Calculated properties

1. Zr₂Ti₂Cr₃N₇ (space group R3m), C dopant on a N site (site 1 of 7), 4.76% C substitution: r2SCAN D(E) averaged from about 0.4 eV below to about 0.4 eV above EF 0.243 states/eV per atom, spin polarization near EF -29.36 %, total magnetic moment per cell 21.87 μ_B, maximum local spin moment 2.535 μ_B
2. LiFeSn₂O₆ (space group R3): r2SCAN (remark: doubtful) effective mass of electrons 3.59 mₑ
3. MnPd₁₂Au₃ (space group P4/mmm), neutral missing Au atom (site 2 of 2), 32-site supercell: PBEsol D(E) averaged from about 0.4 eV below to about 0.4 eV above EF 1.190 states/eV per atom, spin polarization near EF 3.55 %, maximum local spin moment 3.975 μ_B
4. Al4P3As (space group P3m1): PET-OMat-S+D3(BJ) (machine-learned potential) (remark: without LO-TO splitting) maximum zone-center phonon frequency (no LO-TO splitting) 462 1/cm
5. CsNaMgO₂ (space group C2/c), (110) surface, 10.0 Å thin film: MACE-MPA-0 (machine-learned potential) surface energy γ 0.3 J/m^2
6. BaMgO₂ (space group P3₁21): HSE06 ΔEf -2.6 eV per atom
7. SrCu₃O₄ (space group Cmmm), Ag dopant on a Cu site (site 1 of 2), substituted fraction x = 1/12: SevenNet-l3i5 (machine-learned potential) substitution energy E_sub 1.1 eV
8. MnGaGe (space group P4/nmm), Si dopant on a Ga site, substituted fraction x = 1/8: PBEsol+DMFT largest persistent d-electron local moment in the paramagnet 2.430 μ_B, largest instantaneous d-shell magnetic moment 2.913 μ_B
9. Pu (space group Fddd), (001) surface, 10.5 Å film: PBEsol+SOC D(E) averaged from about 0.2 eV below to about 0.2 eV above EF 2.526 states/eV per atom
10. Zr₈N₂O (space group C2/m), neutral missing Zr atom (3-fold site), 33-site supercell: r2SCAN average outward displacement of the defect's nearest neighbors 0.165 Å, largest displacement magnitude among host-lattice atoms 0.208 Å
11. HfZrTaS₆ (space group Cm), free-standing 2D crystal, thickness of 2 layers: r2SCAN+D3(BJ) energy of cleavage 0.4 J/m^2
12. K₄Mg₄As₂BiSb (space group I4mm): PBEsol G_VRH 16.62 GPa, modulus of elasticity (Hill average) 40.88 GPa, largest normal-mode wavenumber at the simulation cell's Brillouin-zone center 293.3 1/cm, excess enthalpy over a mechanical mixture of P4mm K₂Mg₂AsBi and P4mm K₂Mg₂AsSb 0.460 meV/atom, Poisson's ratio (Voigt–Reuss–Hill average) 0.230, longitudinal sound velocity vl (polycrystalline) 3.690 km s⁻¹